We ran PBEsol (partly with r2SCAN force constants) + T-matrix and Boltzmann transport on a Sc substitutional on C (ScC) in 4H-carborundum (4H crystal, +1 charged defects at 1E20 cm^-3, Sc relaxes away from the C h-site, interstitial-like with an adjacent vacancy, no scattering by free electrons or holes, at 300 K within the RTA) (remark: the same calculation in r2SCAN missed its lab check on dopants that give free carriers; the defect's scattering is probably a little low; from a small supercell, whose images affect the defect strongly) and found that its upper cutoff frequency for 50% of the cumulative phonon thermal conductivity is 2.4 THz and its cutoff phonon mean free path for 50% accumulation of κ_lat is 1700 nm.

When interstitial Mg in BN [F-43m] (charge +2, no free-carrier scattering, 1e20 defects/cm³, 300 K, relaxation-time approximation) is calculated with PBEsol (partly with r2SCAN force constants) + T-matrix and Boltzmann transport (remark: the same calculation in r2SCAN missed its lab check on dopants that give free carriers; the defect's scattering is probably a little low; from a small supercell, whose images affect the defect strongly), the upper cutoff frequency for 50% of the cumulative phonon thermal conductivity is 5.1 THz and the cutoff phonon mean free path for 50% accumulation of κ_lat is 740 nm.

We ran PBEsol (partly with r2SCAN force constants) + T-matrix and Boltzmann transport on a K substitutional on Al (KAl) in AlN (aluminium nitride) (q = -2, defect density 1×10²⁰ cm⁻³, RTA at 300 K, without phonon-carrier scattering) (remark: the same calculation in r2SCAN missed its lab check on dopants that give free carriers; the defect's scattering is probably a little low) and found that its upper cutoff frequency for 50% of the cumulative phonon thermal conductivity is 4.8 THz and its cutoff phonon mean free path for 50% accumulation of κ_lat is 91 nm.

We ran HSE06 (partly with r2SCAN force constants) + T-matrix and Boltzmann transport on a Ca substitutional on Si (CaSi) in β-trisilicon tetranitride (q = -2, defect density 1×10²⁰ cm⁻³, RTA at 300 K, without phonon-carrier scattering) (remark: the same calculation in r2SCAN missed its lab check on dopants that give free carriers; the defect's scattering is probably a little low; this method makes the pure crystal's conductivity far too high) and found that its upper cutoff frequency for 50% of the cumulative phonon thermal conductivity is 3.2 THz and its cutoff phonon mean free path for 50% accumulation of κ_lat is 120 nm.

When a Fe substitutional on Ga (FeGa) in GaN (gallium mononitride) (charge state 0, 5 unpaired spins, defect concentration 1e20 cm⁻³, at 300 K in the relaxation time approximation) is calculated with PBEsol (partly with r2SCAN force constants) + T-matrix and Boltzmann transport (remark: the same calculation in r2SCAN missed its lab check; leaves out scattering by the defect's spin or reorientation), the upper cutoff frequency for 50% of the cumulative phonon thermal conductivity is 3.0 THz and the cutoff phonon mean free path for 50% accumulation of κ_lat is 390 nm.

We ran r2SCAN + T-matrix and Boltzmann transport on Cu on Al's site in alpha-Al2O3 [R-3c] (charge -2, Cu relaxed off the site, no free-carrier scattering, 1e20 defects/cm³, 300 K, relaxation-time approximation) (remark: this method missed its lab check on dopants that give free carriers; the defect's scattering is probably a little low; may not be converged in the phonon mesh) and found that its upper cutoff frequency for 50% of the cumulative phonon thermal conductivity is 4.6 THz and its cutoff phonon mean free path for 50% accumulation of κ_lat is 41 nm.

When a Mo substitutional on B (MoB) in zinc blende boron monophosphide (q = -1, defect density 1×10²⁰ cm⁻³, RTA at 300 K, without phonon-carrier scattering) is calculated with r2SCAN + T-matrix and Boltzmann transport (remark: this method missed its lab check on dopants that give free carriers), the upper cutoff frequency for 50% of the cumulative phonon thermal conductivity is 5.3 THz and the cutoff phonon mean free path for 50% accumulation of κ_lat is 130 nm.

When a Sb substitutional on P (SbP) in InP (indium monophosphide) (BTE-RTA at 300 K, neutral defect density of 1e20 cm^-3) is calculated with r2SCAN + T-matrix and Boltzmann transport (remark: this method missed its lab check), the upper cutoff frequency for 50% of the cumulative phonon thermal conductivity is 1.2 THz and the cutoff phonon mean free path for 50% accumulation of κ_lat is 260 nm.

We ran r2SCAN + T-matrix and Boltzmann transport on a Re substitutional on Si (ReSi) in zinc blende GeSi (ordered structure, -1 charge state, defect concentration 1×10²⁰ cm⁻³, 300 K, RTA, electron-phonon scattering neglected) (remark: this method missed its lab check on dopants that give free carriers; the real, disordered material conducts heat much less well) and found that its upper cutoff frequency for 50% of the cumulative phonon thermal conductivity is 1.5 THz and its cutoff phonon mean free path for 50% accumulation of κ_lat is 220 nm.

When a Mg substitutional on Be (MgBe) in wurtzite beryllium monoxide [P6_3mc] (q = -2, defect density 1×10²⁰ cm⁻³, RTA at 300 K, without phonon-carrier scattering) is calculated with r2SCAN + T-matrix and Boltzmann transport (remark: this method missed its lab check on dopants that give free carriers; the defect's scattering is probably a little low), the upper cutoff frequency for 50% of the cumulative phonon thermal conductivity is 10 THz and the cutoff phonon mean free path for 50% accumulation of κ_lat is 22 nm.

We ran r2SCAN + T-matrix and Boltzmann transport on a C substitutional on O (CO) in ZnO (zinc monoxide) (charge state 0, 2 unpaired spins, defect concentration 1e20 cm⁻³, at 300 K in the relaxation time approximation) (remark: this method missed its lab check; leaves out scattering by the defect's spin or reorientation; the change in the bonds probably reaches beyond the atoms calculated) and found that its upper cutoff frequency for 50% of the cumulative phonon thermal conductivity is 2.3 THz and its cutoff phonon mean free path for 50% accumulation of κ_lat is 67 nm.

When a substitutional Hf impurity (HfGe) in Ge (germanium) (neutral, off-site Hf, vacancy–interstitial-like, defect concentration 1×10²⁰ cm⁻³, 300 K, RTA) is calculated with r2SCAN + T-matrix and Boltzmann transport (remark: this method missed its lab check; rough, as its electronic state depends on the k-points), the upper cutoff frequency for 50% of the cumulative phonon thermal conductivity is 0.75 THz and the cutoff phonon mean free path for 50% accumulation of κ_lat is 520 nm.

When interstitial Cu in bixbyite In2O3 [Ia-3] (charge +1, no free-carrier scattering, 1e20 defects/cm³, 300 K, relaxation-time approximation) is calculated with r2SCAN + T-matrix and Boltzmann transport (remark: this method missed its lab check on dopants that give free carriers; the defect's scattering is probably a little low; rough, as an atom is too loosely held to be harmonic), the upper cutoff frequency for 50% of the cumulative phonon thermal conductivity is 2.0 THz and the cutoff phonon mean free path for 50% accumulation of κ_lat is 47 nm.

We ran r2SCAN + T-matrix and Boltzmann transport on H on C's site in C [Fd-3m] (charge -1, 2 unpaired electrons, H relaxed off the site, no free-carrier scattering, 1e20 defects/cm³, 300 K, relaxation-time approximation) (remark: this method missed its lab check on dopants that give free carriers; leaves out scattering by the defect's spin or reorientation) and found that its upper cutoff frequency for 50% of the cumulative phonon thermal conductivity is 6.3 THz and its cutoff phonon mean free path for 50% accumulation of κ_lat is 1200 nm.

We ran HSE06 (partly with r2SCAN force constants) + T-matrix and Boltzmann transport on Zn at an interstitial site (Zn_i) in Si (elemental silicon) (BTE-RTA at 300 K, neutral defect density of 1e20 cm^-3) (remark: the same calculation in r2SCAN missed its lab check; from a small supercell, whose images affect the defect strongly) and found that its upper cutoff frequency for 50% of the cumulative phonon thermal conductivity is 1.5 THz and its cutoff phonon mean free path for 50% accumulation of κ_lat is 1600 nm.

We ran HSE06 (partly with r2SCAN force constants) + T-matrix and Boltzmann transport on a Sn substitutional on Ga (SnGa) in GaP (gallium monophosphide) (q = +1, defect density 1×10²⁰ cm⁻³, RTA at 300 K, without phonon-carrier scattering) (remark: the same calculation in r2SCAN missed its lab check on dopants that give free carriers; the defect's scattering is probably a little low) and found that its upper cutoff frequency for 50% of the cumulative phonon thermal conductivity is 1.8 THz and its cutoff phonon mean free path for 50% accumulation of κ_lat is 660 nm.

We ran HSE06 (partly with r2SCAN force constants) + T-matrix and Boltzmann transport on a Fe substitutional on Ga (FeGa) in α-gallium sesquioxide [R-3c] (charge state 0, 5 unpaired spins, defect concentration 1e20 cm⁻³, at 300 K in the relaxation time approximation) (remark: the same calculation in r2SCAN missed its lab check; leaves out scattering by the defect's spin or reorientation) and found that its upper cutoff frequency for 50% of the cumulative phonon thermal conductivity is 2.6 THz and its cutoff phonon mean free path for 50% accumulation of κ_lat is 60 nm.

We ran PBEsol (partly with r2SCAN force constants) + T-matrix and Boltzmann transport on a Mg substitutional on Ga (MgGa) in GaAs (gallium monoarsenide) (q = -1, defect density 1×10²⁰ cm⁻³, RTA at 300 K, without phonon-carrier scattering) (remark: the same calculation in r2SCAN missed its lab check on dopants that give free carriers; the defect's scattering is probably a little low) and found that its upper cutoff frequency for 50% of the cumulative phonon thermal conductivity is 1.4 THz and its cutoff phonon mean free path for 50% accumulation of κ_lat is 200 nm.

We ran r2SCAN + T-matrix and Boltzmann transport on an As substitutional on O (AsO) in MgO (magnesium monoxide) (within the relaxation time approximation at 300 K, 1 × 10^20 defects per cm^3, each with charge +1 and 2 unpaired electrons, no scattering by free carriers) (remark: this method missed its lab check on dopants that give free carriers; the defect's scattering is probably a little low; leaves out scattering by the defect's spin or reorientation) and found that its upper cutoff frequency for 50% of the cumulative phonon thermal conductivity is 5.7 THz and its cutoff phonon mean free path for 50% accumulation of κ_lat is 24 nm.

We ran r2SCAN + T-matrix and Boltzmann transport on As on In's site in ZnInGaO4 [R3m] (ordered model, neutral, 1e20 defects/cm³, 300 K, relaxation-time approximation) (remark: this method missed its lab check; the real, disordered material conducts heat much less well) and found that its upper cutoff frequency for 50% of the cumulative phonon thermal conductivity is 1.4 THz and its cutoff phonon mean free path for 50% accumulation of κ_lat is 240 nm.

When a Te substitutional on Sb (TeSb) in GaSb (gallium(III) antimonide) (q = +1, defect density 1×10²⁰ cm⁻³, RTA at 300 K, without phonon-carrier scattering) is calculated with r2SCAN + T-matrix and Boltzmann transport (remark: this method missed its lab check on dopants that give free carriers; the defect's scattering is probably a little low), the upper cutoff frequency for 50% of the cumulative phonon thermal conductivity is 1.2 THz and the cutoff phonon mean free path for 50% accumulation of κ_lat is 570 nm.

When a copper-for-boron substitution in cubic BAs (charge state -2, free-carrier scattering neglected, defect concentration 1 × 10²⁰ cm⁻³, T = 300 K, RTA) is calculated with HSE06 (partly with r2SCAN force constants) + T-matrix and Boltzmann transport (remark: the same calculation in r2SCAN missed its lab check on dopants that give free carriers), the upper cutoff frequency for 50% of the cumulative phonon thermal conductivity is 2.8 THz and the cutoff phonon mean free path for 50% accumulation of κ_lat is 210 nm.